| formula | theory | remark | ΔE_diss(0 K) [eV] |
|---|---|---|---|
| the gas-phase dissociation La(OH)(OiPr)2 → La(OH)(OiPr) + OiPr | ωB97M-V//ωB97X-D3(BJ) | not checked against measurements | 4.78 |